{"formula": "rhombohedral ScZnAlO4 (11-20) surface", "sg": "R3m, #160", "case": "6.5-Å-thick slab", "xc": "PBEsol", "ionization energy [eV]": 5.42}
{"formula": "cristobalite-type germanium dioxide (001) surface", "sg": "P4_12_12, #92", "case": "9.0-Å-thick slab", "xc": "LAK", "ionization energy [eV]": 8.41}
{"formula": "orthorhombic MgZnO2 (010) surface", "sg": "Pmc2_1, #26", "case": "11.2-Å-thick slab", "xc": "optB86b-vdW", "ionization energy [eV]": 5.32}
{"formula": "RbBH4", "case": "(001) film, about 10 Å thick (on the ordered crystal's own axes), with Cl for the outermost H", "xc": "revPBE", "ionization energy [eV]": 3.72}
{"formula": "rhombohedral aluminum carbide (11-20) surface", "case": "8.3-Å-thick slab", "xc": "rev-vdW-DF2", "ionization energy [eV]": 4.96}
{"formula": "MgZnSe2", "sg": "P3m1", "case": "(11-20) surface, 4.1 Å film", "xc": "PBE", "ionization energy [eV]": 6.22}
{"formula": "BiSbSeTe2", "case": "sheet", "xc": "PBEsol", "remark": "doubtful", "ionization energy [eV]": 5.22}
{"formula": "ferroelectric sodium nitrite (010) surface", "case": "10.8-Å-thick slab", "xc": "PBE", "ionization energy [eV]": 6.29}
{"formula": "aluminum nitride (10-10) surface", "case": "10.8-Å-thick slab", "xc": "HSE06@PBE", "ionization energy [eV]": 6.53, "experiment": "AlN (P63mc): ionisation energy = 9.5 eV (air-exposed epitaxial film, unchanged after sputter and anneal, synchrotron ARUPS)"}
{"formula": "trigonal CdZnO2 (11-20) surface", "sg": "P3m1, #156", "case": "10.1-Å-thick slab", "xc": "PBEsol", "ionization energy [eV]": 5.76}
{"formula": "trigonal GaAl3N3P (11-20) surface", "sg": "P3m1, #156", "case": "4.9-Å-thick slab", "xc": "PBEsol", "ionization energy [eV]": 5.14}
{"formula": "SnPtTeSSe2", "case": "freestanding sheet", "xc": "r2SCAN", "remark": "doubtful", "ionization energy [eV]": 5.60}
{"formula": "2H-molybdenum ditelluride", "case": "freestanding sheet, 4L", "xc": "r2SCAN+rVV10", "ionization energy [eV]": 4.97, "experiment": "MoTe2 (P63/mmc): ionisation energy = 4.9 eV ((0001) face, photoemission)"}
{"formula": "trigonal HfSSe", "sg": "P3m1, #156", "case": "freestanding sheet, layer count 1", "xc": "r2SCAN+rVV10", "remark": "doubtful", "ionization energy [eV]": 6.17}
{"formula": "rhombohedral La2SbBi (11-20) surface", "sg": "R-3m, #166", "case": "4.6-Å-thick slab", "xc": "PBEsol", "ionization energy [eV]": 3.94}
{"formula": "zinc blende cadmium sulfide (110) surface", "sg": "F-43m, #216", "case": "18.8-Å-thick slab", "xc": "PBE", "ionization energy [eV]": 5.98, "experiment": "CdS (phase not stated): ionisation energy = 6.7 eV (single crystal, (110) face, 1x1 surface)"}